Simulation summary

| compound | symmetry | theory | remark | result |
|---|---|---|---|---|
| Co2FeSbO6 | R3 | r2SCAN+U | - | largest atomic moment 3.93 μB; magnetisation 0.11 T; lead of parallel spins over the best other order -54 meV per magnetic atom |
| AuIrO4 | P21/c | r2SCAN | - | largest atomic moment 0.27 μB; magnetisation 0.00 T; size of the spin polarisation at Fermi level 0.00 %; lead of parallel spins over the best other order -9.8 meV per magnetic atom |
| In3N5Y2 | P3m1 | r2SCAN | - | largest atomic moment 0.25 μB |
| BeCd6Cr16NiS32 | Cm | r2SCAN | - | largest atomic moment 2.87 μB; magnetisation 0.51 T |
| B2Ba3 | Cmcm | r2SCAN | the magnetic order is undecided | largest atomic moment 0.01 μB; magnetisation 0.01 T; size of the spin polarisation at Fermi level 33 % |
| Sr2SnC3 | P-1 | r2SCAN+rVV10 | - | largest atomic moment 0.27 μB; magnetisation 0.00 T; size of the spin polarisation at Fermi level 0.00 %; lead of parallel spins over the best other order -7 meV per magnetic atom |
| Ag4MnO3S | P1 | r2SCAN+rVV10 | the magnetic order is undecided | largest atomic moment 4.22 μB; magnetisation 0.02 T; size of the spin polarisation at Fermi level 5 %; lead of parallel spins over the best other order -51 meV per magnetic atom |
| Cu3O5Zr | P21/c | r2SCAN | - | largest atomic moment 0.59 μB; magnetisation 0.00 T; lead of parallel spins over the best other order -76 meV per magnetic atom |
| O6SiTi3 | C2 | r2SCAN+U | - | largest atomic moment 0.85 μB; magnetisation 0.00 T |
| Ni9N | R3 | r2SCAN | the magnetic order is undecided | largest atomic moment 0.84 μB; magnetisation 0.38 T; size of the spin polarisation at Fermi level 44 %; lead of parallel spins over the best other order 0.0 meV per magnetic atom |
| Mo2O7W | P4/mbm | r2SCAN+rVV10 | the magnetic order is undecided | largest atomic moment 0.40 μB; magnetisation 0.05 T; size of the spin polarisation at Fermi level 15 %; lead of parallel spins over the best other order -18 meV per magnetic atom |
| Mo2MnB2 | P4/mbm | r2SCAN+rVV10 | - | largest atomic moment 2.72 μB; magnetisation 0.00 T; size of the spin polarisation at Fermi level 0.00 %; lead of parallel spins over the best other order -20 meV per magnetic atom |